First-principles data

Calculations on a (11-20)-oriented surface of ordered Mg0.5Cd0.25Zn0.25O in P3m1, no. 156 (8.3 Å film) with HSE yield a calculated direct band gap of 3.063 eV.

With DFT-LDA, we obtain for a (0 0 1)-oriented surface of Ruddlesden-Popper dibarium stannate in I4/mmm, no. 139 (19.8 Å film) an ionisation energy of 4.09 eV.

With GGA-PBE, we obtain for the Co_Si defect (site 8 of 8) in ordered Sn0.2Si0.8 in R3m, no. 160 (1 in 32) (remark: doubtful) a net spin magnetisation per cell of 0.112 Bohr magnetons and a largest local magnetic moment (spin contribution) of 0.083 Bohr magnetons.

Calculations on a (0 1 0)-oriented surface of TaW in Cmmm, no. 65 (6.9 Å film) with GGA-PBE yield a nearest-neighbor distance averaged over all atoms of 2.758 angstrom, a height difference between the highest and lowest nuclei in the film of 4.672 angstrom and a minimum nearest-neighbour distance of 2.722 angstrom.

With DFT-LDA, we obtain for a (100) slab of hafnium monosilicide (about 14 Å thick) a work function Φ of 3.06 eV.

Calculations on a (0 0 1)-oriented surface of tetragonal lanthanum carbide (19.6 Å film) with GGA-PBEsol yield a work function Φ of 4.18 eV.

With PBE0, we obtain for an ultrathin sheet of Pt3S2Se4 in C2/m, no. 12 (1 layer) a conduction band minimum below the vacuum level of 3.90 eV.

Calculations on AgPb in Pm-3m with PET-OMat-S (machine-learned potential) yield an atomic volume of 24.5 Å^3/atom.